Computed values

Formula  Case  Method  Remark  Result
pair of neutral N and Cl atoms in vacuum  lowest electronic state found, relative to the separated-atom limit  scalar-relativistic r2SCAN  not checked against measurements  interaction energy at a separation of 1.4 Å -2.249 eV
gaseous [Ga(NMe2)3]2  -  PBE0-D3(BJ)  -  shortest centre–ligand Ga–N bond length 1.848 Å; maximum Ga-N distance between the central atom and its ligands 2.026 Å; central Ga atomic charge from intrinsic atomic orbitals 0.91 e; Bader charge of the central Ga atom 1.72 e; separation of the two central atoms 2.889 Å
m-ZrO<sub>2</sub>  Sn substituting for Zr, charge +1, spin 1/2, about C1 symmetry, nucleus: Zr with 7 O at 2.05 to 2.27 Å, 2.27 Å from the atom with the most spin  PBEsol on HSE06 geometries  the isotropic part lacks core polarization  b(⁹¹Zr) (axial hf coupling, A∥ = a + 2b) 0.31 MHz
hydrogen-passivated Si(111) surface with one H per outermost Si atom  surface Si atom (bonded to 3 Si, and to O of the adsorbate; 0.7 Å below the adsorbate-free surface's top heavy atom; one of 2 alike) beside reacted RuO4 (split into Ru (on Si), 2 × OH (with H from the slab, on Si) and 2 × O (on Si)), adsorption density 0.87 nm⁻²  r2SCAN ΔSCF on r2SCAN+rVV10 geometries  its lab check passed, but had no case like this; other products may be lower  Si 2p3/2 core ionization energy (relative to the vacuum level of the surface with no adsorbate, calibrated using one experimental peak) 104.83 eV; Si 2p3/2 core-level shift with respect to the substrate line 0.83 eV; initial-state contribution to the substrate-referenced silicon 2p3/2 binding-energy shift 0.59 eV; final-state relaxation term in BE(Si 2p3/2) − BE(substrate Si 2p3/2) 0.24 eV
amorphous SiO2 with 4.1 OH per nm²  reaction MoF6 → MoF5* + F* at a full inhibitor layer of bis(dimethylamino)dimethylsilane (bound by SiMe2(NMe2)2 + H* → SiC4H12N* + C2H7N; 2.1 per nm²), less one molecule per cell,, 1.45 nm² cell, gas at 10 Pa  transition-state theory on optB88-vdW//r2SCAN+rVV10  not checked against measurements; its electronic state is in doubt; one patch of a glass that a learned potential made; the reference layer relaxed to a lower form; the slab has a lower form; with estimated vibrations  lg(k/s⁻¹) for the reaction starting from the adsorbed state, 400 °C -0.5
a-In-Zn-O (cation ratio In:Zn = 1:2)  In atom (neighbours O at 2.07, 2.11, 2.12, 2.16 and 2.16 Å; nearest metal Zn at 2.99 Å; 2.58 Å from the defect) at interstitial H (charge +1; as a hydroxyl; nearest metals Zn at 2.5 Å, Zn at 2.6 Å, In at 2.6 Å, In at 2.6 Å and Zn at 2.8 Å)  HSE06 ΔSCF on r2SCAN geometries  not checked against measurements; a learned potential made the glass; without the cell's charged background, about 0.2 eV higher per unit of positive charge  indium 3d core-level binding energy minus its mean value in the film without defects 0.07 eV
monoclinic P21/c HfO<sub>2</sub> with 18.8% cation-site In doping and 4.69% of O sites vacant for charge compensation  cell and ions relaxed to zero stress, single Hf<sub>26</sub>In<sub>6</sub>O<sub>61</sub> SQS cell  LDA  not checked against measurements  relative energy (polar Pca2_1 phase = 0) -37.2 meV per formula unit
elementary step CO_ads → C<sub>ads</sub> + O_ads at the Si-terminated TaSi<sub>2</sub>(10-12) surface  -  rev-vdW-DF2  -  d(C–O) at the transition state for the bond being cleaved 1.74 Å; imaginary frequency of the transition state (magnitude, rigid slab) 444 cm-1; net QTAIM charge on the adsorbate in the transition state -2.40 e; ZPE correction to the forward barrier -0.06 eV
GaAs  Sn substituting for Ga, net charge +1 per defect, number density 1 x 10^20/cm^3, scattering by free charge carriers excluded  PBEsol (partly with r2SCAN force constants) + T-matrix and Boltzmann transport  the same calculation in r2SCAN missed its lab check on dopants that give free carriers; the defect's scattering is probably a little low  mean phonon-defect scattering rate τ⁻¹ at a frequency of 0.5 THz 0.0089 ns⁻¹; mean phonon-defect scattering rate τ⁻¹ at a frequency of 1 THz 0.22 ns⁻¹; mean phonon-defect scattering rate τ⁻¹ at a frequency of 1.5 THz 3.5 ns⁻¹; mean phonon-defect scattering rate τ⁻¹ at a frequency of 2 THz 26 ns⁻¹; mean phonon-defect scattering rate τ⁻¹ at a frequency of 3 THz 12 ns⁻¹; mean phonon-defect scattering rate τ⁻¹ at a frequency of 4 THz 4.3 ns⁻¹
zinc-blende AlP  Si substituting for P  r²SCAN  -  distance between Si and its nearest neighbor Al in the 0 charge state 2.39 Å; Si displacement from the ideal lattice site, charge state 0 0.08 Å
amorphous silicon oxycarbide with 9% C and no H (modelled as Si42C10O64)  reaction Si-C + H2 → Si-H + H-C of one molecule with one Si-C bond, at one 1.89 Å bond picked as typical, with the attacked Si bonded to 3 O and 1 C, and the leaving C to 4 Si at angles of 107°, 114° and 117° to the bond  r2SCAN+rVV10  the glass is a bond-switching model  ZPE(pre-reaction complex) − ZPE(free molecule) − ZPE(empty glass) 0.03 eV; zero-point contribution to the energy of reaction (referenced to the isolated molecule and pristine glass) 0.30 eV
free-standing Hf<sub>0.5</sub>Zr<sub>0.5</sub>O<sub>2</sub> slab (parent phase: tetragonal P42/nmc, orientation: (100), cation layers: 8)  Miller indices referred to a 3.6 × 3.6 × 5.2 Å cell, alternating Hf and Zr planes, 3 O each replaced by 2 F per surface per 37 Å² cell  r2SCAN+rVV10  not checked against measurements; it may have no barrier to the lower form; only metastable  relative change in interlayer spacing from the bulk value for cation layers 7 and 8 (layer 1 at the face with the higher vacuum level) -4.7 %